{"formula": "Cs2AuInI6", "sg": "Pmn21", "xc": "MACE-MPA-0 (machine-learned potential)", "E_form [eV per atom]": -0.95}